Calculated properties

Compound, Case, Theory, Remark, Spin-up specific resistance [fΩ m²], RA_↓ [fΩ m²]
fluorite CoSi2 Σ9 (221)[1-10] symmetric tilt grain boundary with Mn replacing Co, 0.79 solutes per nm² of boundary, r2SCAN + Landauer transport, "this method missed its lab check on pure metals' clean boundaries; a lower, rearranged form isn't counted; what a magnetic solute adds depends strongly on the functional; the functionals differ on the solute's moment; may not be converged", 3.97, 3.41
Al-site Mn in the Σ5 (210)/[001] symmetric tilt GB of RuAl with the CsCl structure, 0.84 solutes per nm² of boundary, PBEsol + Landauer transport, the same calculation in r2SCAN missed its lab check on pure metals' clean boundaries; what a magnetic solute adds depends strongly on the functional; may not be converged, 3.58, 3.53
Σ9(221)[1-10] STGB in CsCl-type NiAl with Co substituted for Al, 4.06 solutes per nm² of boundary, LDA + Landauer transport, the same calculation in r2SCAN missed its lab check on pure metals' clean boundaries; a lower structure may exist; the functionals differ widely on the added resistance; what a magnetic solute adds depends strongly on the functional; may not be converged, 2.22, 2.15